Calculated properties

Q: What does DD-RSH-CAM give for Rb2PdF2Cl2 in Pmm2?
A: The theoretical energy gap is 6.7 eV.

Q: What does SOGGA give for Ba2Ge in Fm-3m?
A: The theoretical energy gap is 0.0 eV.

Task: estimate the HSE06 result for Ga2STe2 in Cc.
Answer: theoretical energy gap 2.3 eV

Q: What does WC give for aluminum vanadate in F-43m?
A: The theoretical energy gap is 3.5 eV.

Task: estimate the LDA result for aluminum nitride in P4_2/mnm (-1% biaxial strain in the (110) plane).
Answer: theoretical energy gap 4.2 eV
Experiment gives unstrained AlN (phase not stated) a band gap of 6.2 eV (extrapolated to 0 K, Varshni fit).

Q: What does LDA give for InAl3P4 in Pmm2?
A: The theoretical energy gap is 1.4 eV.

Task: estimate the HSE06 result for InSc2Zr in P4/mmm (+2% biaxial strain in the (001) plane).
Answer: theoretical energy gap 0.0 eV

Task: estimate the r²SCAN0 result for ordered Mg0.5Zn0.5O in R3m (+3.6% biaxial strain in the (10-10) plane).
Answer: theoretical energy gap 4.2 eV
As measured, Mg0.5Zn0.5O (alloy) has a band gap of 4.5 eV (film).

Q: What does HSE06+D3 give for AuPS2 in Pm (-1% biaxial strain in the (100) plane)?
A: The theoretical energy gap is 1.4 eV.

Task: estimate the DD-RSH-CAM result for CdSnF6 in P312 (on the lattice of MgSnF6).
Answer: theoretical energy gap 10.0 eV

Q: What does PBEsol+SOC give for CGe4Sn in I-4m2?
A: The theoretical energy gap is 0.0 eV.

Q: What does HSEsol give for Hf2Zr4Ni3Ru3 in I4/mmm?
A: The theoretical energy gap is 0.0 eV.